crystal, space group, case, theory, volume strain εV [%]
MgSnZn2O4, P-42m, at 4 GPa, GGA-PBE, -3.472
GaBP2, P-4m2, at 15 GPa, GGA-PBEsol, -9.845
CuIn2, P-3m1, at 2 GPa, GGA-PBEsol, -3.013
Rb4PtPdF12, R-3m, at 3 GPa, GGA-PBE, -12.54
HfW3Mo2N6, P-3m1, at 16 GPa, GGA-PBEsol, -3.894
1T-PtSe2, P-3m1, at 2 GPa, PBE+D3(BJ), -2.783
Mg2TiGeO6, R3, at 10 GPa, r²SCAN, -4.776
TiReS4, P-6m2, at 4 GPa, rev-vdW-DF2, -6.659
TiTaNb5N7, I4mm, at 2 GPa, GGA-PBE, -0.652
RhCuAl4, P4/mmm, at 2.5 GPa, r²SCAN, -2.130
ZrTaCu2, P4mm, at 2 GPa, GGA-PBEsol, -1.187
YLuAl2O6, P-3m1, at 20 GPa, GGA-PBEsol, -8.345
MgNi3O4, R-3m, at 1.5 GPa, GGA-PBEsol, -0.708
PbCd2ZnSe4, P3m1, at 1.5 GPa, GGA-PBE, -3.582
W2MoReS8, P3m1, at 8 GPa, PBE+D3(BJ), -9.454
WSSe, P-6m2, at 4.5 GPa, PBE+D3(BJ), -6.285
MgZnSe2, P63mc, at 8 GPa, DFT-LDA, -10.08
Cs2Zn3N2Se, P6/mmm, at 1.5 GPa, GGA-PBE, -6.958
ScTaO4, P-4m2, at 3 GPa, GGA-PBEsol, -1.473
Be, P63/mmc, at 16 GPa, GGA-PBEsol, -10.25
Mg2Zn3O5, R3m, at 1.5 GPa, GGA-PBEsol, -1.074
In, I4/mmm, at 8 GPa, GGA-PBE, -14.25
Y2InN3, P-3m1, at 10 GPa, GGA-PBEsol, -5.055
RuCoNiSi6, I4mm, at 1.5 GPa, GGA-PBEsol, -0.815
Co4GeSi3, R3, at 16 GPa, DFT-LDA, -5.630
Ta2Nb3N5, R-3m, at 20 GPa, r²SCAN, -5.271
FeCu3Co4Mn4Ni4, I4mm, at 5 GPa, GGA-PBE, -2.682
ScNbO4, P-4m2, at 8 GPa, GGA-PBE, -4.376
La4N2O3, P-6m2, at 4.5 GPa, GGA-PBE, -3.877
La2ScAlO6, P4/mmm, at 8 GPa, GGA-PBE, -4.117
InGaAl4N6, P3m1, at 5 GPa, GGA-PBEsol, -2.534
Sc2Ni2SnTe, R3m, at 6 GPa, GGA-PBEsol, -4.880